First-principles data

Calculations on OH on GaN(101̄0) with every surface Ga bonded to one F and every surface N bonded to one H (not dissociated, surface concentration 1.01E14 cm-2) with r2SCAN+rVV10 (remark: a bond of the surface opens) yield a length of the shortest adsorbate-to-surface O-Ga bond of 1.80 Å, a shortest hydrogen bond donated by the adsorbate's O-H group, H···F distance of 1.81 Å and a largest-magnitude change in O-H bond length on adsorption (signed) of -0.002 Å.